Simulation summary

formula	space group	method	result
C₁₈H₃₆N₈O₈S₂	P1̄	r2SCAN+rVV10 shifted to the HSE06 gap	refractive index n for 589 nm light polarised at 34° to the c axis 1.54; refractive index at 589 nm in a direction 52° from the b axis 1.76; refractive index at 589 nm in a direction 47° from the a axis 1.85
RhLaBa₂O₆	Fm3̄m	r²SCAN	imaginary part of the interband dielectric function at 3 eV 0.49; imaginary part of the interband dielectric function at 5 eV 4.4
Ti₅P₂Te₄	R3̄m	r2SCAN+rVV10	avg. Im ε_inter for λ from 800 to 2500 nm 36
La6ScMg5	Cmmm	r²SCAN	dip position in the reflection spectrum 520 nm; reflectivity at the dip 54 %